Computed values

Q: What does GAM give for the (10-10) surface of CaVGe3 (#194) (21.3 Å thin film) (remark: doubtful: it includes the strain energy of another functional's geometry)?
A: The specific surface energy is 0.61 J m⁻².

Task: estimate the HSE06 result for the (100) surface of Ta5WC6 (C2/m) (14.1 Å film).
Answer: work function φ 4.08 eV

Q: What does r2SCAN+SOC give for the (110) surface of TiPdZnAl (#216) (6.5 Å thin film)?
A: The density of states within about 0.2 eV of the Fermi energy is 0.644 states/eV per atom.

Q: What does rev-vdW-DF2 give for the point defect V_Sb^0 (site 1 of 7) in InGa7PSb7 (#8) (supercell size: 32 atoms, reference: pure elements) (remark: doubtful: it includes the strain energy of another functional's geometry)?
A: The E_f is 1.85 eV.

Task: estimate the rVV10 result for Zr2TaS5Te (Cm).
Answer: mean atomic volume 23.7 Å3/atom

Task: estimate the mBEEF result for the (110) surface of Sc4FeGa (C2/c) (12.5 Å film) (remark: doubtful: it includes the strain energy of another functional's geometry).
Answer: specific surface energy 1.08 J m⁻²

Task: estimate the r²SCAN result for the point defect Zn_Al in ScRhGaAl4 (#123) (1 of 16 replaced).
Answer: energy of substitution 0.32 eV

Task: estimate the r2SCAN-L result for Ti4NiCu3 (#25).
Answer: density of states within about 0.4 eV of the Fermi energy 0.664 states/eV per atom